DFT results

r2SCAN+rVV10 run on SrGe2Br3Cl3 (Cm) (remark: doubtful: the cell and its end members may not have kept one structure) finished: energy of mixing ΔE_mix (reference states: SrGe2Br6 and SrGe2Cl6, both in space group C2/m) = 0.680 meV per atom